Calculated properties

Formula, Symmetry, System, Functional, Result
Fe2Pt, Pnma, "neutral Fe vacancy (site 2 of 2), 24-atom cell", PBEsol+DMFT, largest long-lived d-shell local moment in the paramagnetic state 2.448 μB; largest instantaneous d-shell moment m_inst 2.737 μB
orthorhombic Zr3NbC4, Cmmm, "C-site B (next to 2 Nb and 4 Zr), with 12.5% boron", PBEsol+DMFT, largest long-lived d-shell local moment in the paramagnetic state 0.049 μB; largest instantaneous d-shell moment m_inst 1.640 μB
Fe13Ge3, Pm-3m, "Al substituting for Fe (site 2 of 4), 1 in 26", PBEsol+DMFT, largest long-lived d-shell local moment in the paramagnetic state 2.395 μB; largest instantaneous d-shell moment m_inst 2.637 μB
rhombohedral IrPtTe6, R-3, "Ir-site Mn, 1 in every 4 substituted", PBEsol+DMFT, largest long-lived d-shell local moment in the paramagnetic state 2.693 μB; largest instantaneous d-shell moment m_inst 3.058 μB
orthorhombic MnHg7S8, Fmm2, dopants close together, PBEsol+DMFT, largest long-lived d-shell local moment in the paramagnetic state 4.762 μB; largest instantaneous d-shell moment m_inst 4.787 μB
trigonal V4In2CN, P-3m1, "C-site O, 1 in every 4 substituted", PBEsol+DMFT, largest long-lived d-shell local moment in the paramagnetic state 0.318 μB; largest instantaneous d-shell moment m_inst 1.872 μB
rhombohedral CrRu2Sn, R-3m, "Sn-site Al, 1 in every 8 substituted", PBEsol+DMFT, largest long-lived d-shell local moment in the paramagnetic state 2.729 μB; largest instantaneous d-shell moment m_inst 3.114 μB
rhombohedral CaB2NbO6, R-3, "neutral Ca vacancy, cell size N_atoms = 40", PBEsol+DMFT, largest long-lived d-shell local moment in the paramagnetic state 0.090 μB; largest instantaneous d-shell moment m_inst 1.296 μB
rhombohedral Nb2Mn3Ge, R-3m, -, PBEsol+DMFT, largest long-lived d-shell local moment in the paramagnetic state 1.082 μB; largest instantaneous d-shell moment m_inst 2.243 μB
tetragonal Cs2AuMnBr6, I4/mmm, "(100) surface plane, 7.7-Å-thick slab", PBEsol+DMFT, largest long-lived d-shell local moment in the paramagnetic state 4.263 μB; largest instantaneous d-shell moment m_inst 4.346 μB
MnCo2Al, -, "(110) slab, roughly 10 angstroms thick", PBEsol+DMFT, largest long-lived d-shell local moment in the paramagnetic state 3.482 μB; largest instantaneous d-shell moment m_inst 3.654 μB
cubic LaScAl2, Fm-3m, "Sc-site Ti, 1 in every 8 substituted", PBEsol+DMFT, largest long-lived d-shell local moment in the paramagnetic state 0.517 μB; largest instantaneous d-shell moment m_inst 1.740 μB
CoB, Cmcm, -, PBEsol+DMFT, largest long-lived d-shell local moment in the paramagnetic state 0.098 μB; largest instantaneous d-shell moment m_inst 1.411 μB; m*/m_band 1.312
MnFe4Al3, P4/mmm, -, PBEsol+DMFT, largest long-lived d-shell local moment in the paramagnetic state 1.753 μB; largest instantaneous d-shell moment m_inst 2.522 μB; m*/m_band 2.477
cubic Ni3AuC, Pm-3m, "neutral Ni antisite on the Au site, cell size N_atoms = 35", PBEsol+DMFT, largest long-lived d-shell local moment in the paramagnetic state 0.613 μB; largest instantaneous d-shell moment m_inst 1.061 μB
MgNi3F8, R-3m, "sheet, 2 layers", PBEsol+DMFT, largest long-lived d-shell local moment in the paramagnetic state 1.933 μB; largest instantaneous d-shell moment m_inst 1.950 μB
monoclinic Co2NiAgAl4, C2/m, -, PBEsol+DMFT, largest long-lived d-shell local moment in the paramagnetic state 0.222 μB; largest instantaneous d-shell moment m_inst 1.333 μB
L12 FePd3, -, -, PBEsol+DMFT, largest long-lived d-shell local moment in the paramagnetic state 2.988 μB; largest instantaneous d-shell moment m_inst 3.098 μB
orthorhombic ScNiZnAl, Imm2, -, PBEsol+DMFT, largest long-lived d-shell local moment in the paramagnetic state 0.069 μB; largest instantaneous d-shell moment m_inst 0.978 μB; m*/m_band 1.148
monoclinic Cu2WO5, C2/m, "O-site P (4-fold site), 1 in every 20 substituted", PBEsol+DMFT, largest long-lived d-shell local moment in the paramagnetic state 0.890 μB; largest instantaneous d-shell moment m_inst 0.963 μB
trigonal CoAg3Cu2, P3m1, "(11-20) surface plane, 4.1-Å-thick slab", PBEsol+DMFT, largest long-lived d-shell local moment in the paramagnetic state 1.804 μB; largest instantaneous d-shell moment m_inst 1.931 μB; m*/m_band 3.892
trigonal Y6MnAs2, P31m, "As-site Zn, 1 in every 6 substituted", PBEsol+DMFT, largest long-lived d-shell local moment in the paramagnetic state 0.938 μB; largest instantaneous d-shell moment m_inst 2.418 μB
tetragonal ScTiAg4, P4/mmm, "(101) surface plane, 12.8-Å-thick slab", PBEsol+DMFT, largest long-lived d-shell local moment in the paramagnetic state 1.203 μB; largest instantaneous d-shell moment m_inst 1.984 μB; m*/m_band 1.782
tetragonal VCoPtPd, I-4m2, -, PBEsol+DMFT, largest long-lived d-shell local moment in the paramagnetic state 0.540 μB; largest instantaneous d-shell moment m_inst 1.935 μB; m*/m_band 1.614